SCAN predicts that Mn2GaN [P63/mmc] has a formation energy per atom of -0.38 eV per atom.
r2SCAN+rVV10 predicts that ordered Ti2Se0.5S0.5 [P4mm] has a maximum on-site magnetic moment of 1.13 Bohr magnetons, a μ0M of 0.00 T, an absolute value of the spin polarization at EF of 0.00 % and an energy by which FM order is favored over the best competing order of -17 meV per magnetic atom.
r²SCAN predicts that the (010) surface of Ca2Ga2O5 [Ima2] has a surface energy γ of 1.26 J/m^2.
r²SCAN gives CsB4O6 [R-3] a total magnetic moment per atom of 0.00 μB/atom.
HSE06+D3 gives Hg3SiS2F6 [P-3m1] a formation energy per atom of -1.95 eV per atom.
r²SCAN gives Al3SiCN3 [Cmc2_1] a formation energy per atom of -1.23 eV per atom.
r²SCAN predicts that Ta3GeSi5 [C2] has a shear modulus of elasticity of 151 GPa and an E of 359 GPa.
r²SCAN predicts that CoPdPt [P3m1] (remark: the magnetic order is undecided) has a total magnetic moment per atom of 0.00 μB/atom.
r2SCAN+rVV10 gives SrMgSbCl [R-3m] a VB1–VB2 splitting at the VBM of 0.00 eV, a minimum energy spacing between the highest and second-highest valence bands near the band edge of 0.00 eV and an energy separation between the VBM and the opposite-spin valence band edge of 0.00 eV.
r2SCAN+rVV10 gives GaAl4Se4S4 [F-43m] a calculated bandgap energy of 0.00 eV.
HSE06 predicts that BaCa2O3 [P-3m1] has a calculated bandgap energy of 3.85 eV.
r²SCAN predicts that Co2NiBe3 [P-3m1] has a ρ_calc of 6.61 g/cc, a formation energy with respect to competing phases of -2 meV/atom, a crystal binding energy relative to isolated atoms of 4.55 eV per atom and an electronic density of states at the Fermi level N(EF) of 0.40 per eV per atom.
r²SCAN gives KSr2Ir6Si2As4 [I4/mmm] an average volume per atom of 20.0 Å^3/atom.
r²SCAN predicts that CdGaAlGeP4 [I-4] has a shear modulus of elasticity of 46 GPa and an E of 117 GPa.
HSE06 predicts that Sr3Lu(BO3)3 [P1] has an average volume per atom of 13.4 Å^3/atom.
r²SCAN gives the (110) surface of In4GeS4 [Pa-3] a surface energy γ of 0.66 J/m^2.
HSE06 predicts that ordered Hg0.5Cd0.5Se0.5S0.5 [R3m] has a calculated Eg^dir of 0.69 eV and a bandgap calculated with spin–orbit coupling (SOC) of 0.58 eV.
derived from HSE06, and from the study of doping limits (r2SCAN, against HSE06's band edges) gives Sr2ZnO3 [C2/c] an energy difference between the n-type and p-type doping limits of 3.14 eV.
r2SCAN+rVV10 gives BiInF6 [R-3] a total magnetic moment per atom of 0.00 μB/atom.
r2SCAN+rVV10 gives a (001)-oriented surface of ordered Cs1.5Na0.5Cd2Te3 [F222] an ionization potential of 3.19 eV.
r2SCAN+rVV10 gives KBaCuTeO6 [Imm2] an average volume per atom of 15.8 Å^3/atom.
r2SCAN+U gives Rb5CuPu6Cl36 [R3] a ρ_calc of 3.31 g/cc and a formation energy with respect to competing phases of 81 meV/atom.
r²SCAN gives Mg2V5B12 [R-3m] a total magnetic moment per atom of 0.00 μB/atom.
r2SCAN+rVV10 predicts that MgB12C2 [Imma] has an average volume per atom of 7.2 Å^3/atom.